DFT results

hureaulite (Mn5(HPO4)2(PO4)2·4H2O) / r²SCAN+U / valence band effective density of states N_v at 300 K: 4e+20 per cm³ / energy separation to the next valence band of the same spin: 0.00 eV / absolute energy difference between the majority- and minority-spin VBMs: 0.36 eV
SrZnMnF6 (space group P312) / r²SCAN+U / valence band effective density of states N_v at 300 K: 1.3e+21 per cm³ / energy separation to the next valence band of the same spin: 0.00 eV / absolute energy difference between the majority- and minority-spin VBMs: 2.11 eV